DFT results

Within r2SCAN, amorphous Si–C–O–H (17 at.% Si, 29 at.% C, 10 at.% O and 44 at.% H, 2.284 g/cm3) (remark: a learned potential made the glass) is found to have a static dielectric constant of 5.67.

amorphous Si-Y-Al-O-N (cation ratio Si:Y:Al = 49:30:21, N/(N+O) = 0.18) was studied in r²SCAN with HSE06's shift (remark: a learned potential made the glass), where its calculated Tauc gap equals 5.22 eV and its refractive index at 633 nm equals 1.786.

Within r²SCAN+rVV10, amorphous As–Se–S (40 at.% As, 12 at.% Se and 48 at.% S) (remark: a learned potential made the glass) is found to have a density of 3.393 g/cm³, a Young's modulus of 14.3 GPa, a mean coordination of 2.40, a mean bond length of 2.310 Å and a formation energy of -0.0644 eV/atom.

Within r²SCAN+rVV10, amorphous Si-B-O-N (cation ratio Si:B = 83:17, N/(N+O) = 0.52) (remark: a learned potential made the glass) is found to have a density of 2.693 g/cm³, a Young's modulus of 159 GPa, a mean coordination of the cations of 3.85, a mean bond length of 1.660 Å and a formation energy of -1.81 eV/atom.

Within r²SCAN with HSE06's shift, amorphous Al-Si-O-N (cation ratio Al:Si = 55:45, N/(N+O) = 0.15) (remark: a learned potential made the glass) is found to have a calculated Tauc gap of 5.63 eV and a refractive index at 633 nm of 1.653.

amorphous Hf-Si-O-N (cation ratio Hf:Si = 50:50, N/(N+O) = 0.5) was studied in r2SCAN (remark: a learned potential made the glass), where its static dielectric constant equals 14.5.

Within r²SCAN+rVV10, amorphous Ge–Sb–Te–Se (10 at.% Ge, 25 at.% Sb, 10 at.% Te and 55 at.% Se) (remark: a learned potential made the glass) is found to have a density of 4.976 g/cm³, a Young's modulus of 17.2 GPa, a mean coordination of 2.56, a mean bond length of 2.583 Å and a formation energy of -0.162 eV/atom.

Within r²SCAN+rVV10, amorphous Si5Se50S45 (remark: a learned potential made the glass) is found to have a density of 3.131 g/cm³, a Young's modulus of 11.1 GPa, a mean coordination of 2.10, a mean bond length of 2.220 Å and a formation energy of 0.00932 eV/atom.

Within r²SCAN+rVV10, amorphous Zr50La25Ti25 oxide (remark: a learned potential made the glass) is found to have a density of 5.432 g/cm³, a Young's modulus of 122 GPa, a mean coordination of the cations of 6.54, a mean bond length of 2.209 Å and a formation energy of -3.64 eV/atom.

Within r2SCAN, amorphous Si–Te (41 at.% Si and 59 at.% Te) (remark: a learned potential made the glass) is found to have a static dielectric constant of 11.8.

Within r2SCAN, ZrAl glass (atomic ratio Zr:Al = 80:20) (remark: a learned potential made the glass) is found to have a density of 5.949 g/cm³, a mean coordination of 12.1, a mean bond length of 3.138 Å and a formation energy of -0.0908 eV/atom.

amorphous Ge–Te–Se (36 at.% Ge, 30 at.% Te and 34 at.% Se) was studied in r²SCAN with HSE06's shift (remark: a learned potential made the glass; this method failed a lab check: Tauc gap, between like materials), where its calculated Tauc gap equals 0.835 eV.

Within r²SCAN+rVV10, amorphous B42Si30C21H7 at 2.500 g/cm³ (remark: a learned potential made the glass) is found to have a Young's modulus of 231 GPa, a mean bond length of 1.887 Å, a formation energy of 0.265 eV/atom and a pressure of -1.6 GPa.

Within r2SCAN, Cu–Y–Ti glass (64 at.% Cu, 23 at.% Y and 13 at.% Ti) (remark: a learned potential made the glass) is found to have a density of 6.688 g/cm³, a mean bond length of 2.828 Å and a formation energy of -0.0965 eV/atom.

Within r2SCAN, amorphous Si0.258B0.226N0.516:H (38 at.% H, 2.545 g/cm3) (remark: a learned potential made the glass) is found to have a static dielectric constant of 8.56.

amorphous ZnGeWOx (Zn:Ge:W = 56:28:16) was studied in r2SCAN (remark: a learned potential made the glass), where its static dielectric constant equals 11.7.

Within r2SCAN, Mo–Fe–P glass (54 at.% Mo, 40 at.% Fe and 6 at.% P) (remark: a learned potential made the glass) is found to have a density of 9.019 g/cm³, a mean bond length of 2.737 Å and a formation energy of 0.207 eV/atom.

Fe–Co–B glass (75 at.% Fe, 15 at.% Co and 10 at.% B) was studied in r2SCAN (remark: a learned potential made the glass), where its density equals 7.669 g/cm³, its mean coordination equals 12.4, its mean bond length equals 2.520 Å and its formation energy equals 0.0684 eV/atom.

amorphous As22Sb5Se73 was studied in r²SCAN+rVV10 (remark: a learned potential made the glass), where its density equals 4.479 g/cm³, its Young's modulus equals 14.8 GPa, its mean coordination equals 2.30, its mean bond length equals 2.441 Å and its formation energy equals -0.00272 eV/atom.

Within r²SCAN+D3, amorphous GeAsSe (atomic ratio Ge:As:Se = 20:40:40) (remark: a learned potential made the glass) is found to have a formation energy of -0.0357 eV/atom.

amorphous Ge–Sb–Te–Se (20 at.% Ge, 12 at.% Sb, 18 at.% Te and 50 at.% Se) was studied in r²SCAN+rVV10 (remark: a learned potential made the glass), where its density equals 4.801 g/cm³, its Young's modulus equals 17.0 GPa, its mean coordination equals 2.57, its mean bond length equals 2.525 Å and its formation energy equals -0.137 eV/atom.

amorphous As42Te58 was studied in r²SCAN+rVV10 (remark: a learned potential made the glass), where its density equals 5.409 g/cm³, its Young's modulus equals 19.6 GPa, its mean coordination equals 2.51 and its formation energy equals 0.118 eV/atom.

amorphous Ge–Si–Te (20 at.% Ge, 6 at.% Si and 74 at.% Te) was studied in r²SCAN+rVV10 (remark: a learned potential made the glass), where its density equals 5.252 g/cm³, its Young's modulus equals 20.3 GPa, its mean coordination equals 2.56, its mean bond length equals 2.662 Å and its formation energy equals 0.0612 eV/atom.

Within r2SCAN, amorphous Si-B-O-N (cation ratio Si:B = 78:22, N/(N+O) = 0.78) (remark: a learned potential made the glass) is found to have a static dielectric constant of 7.41.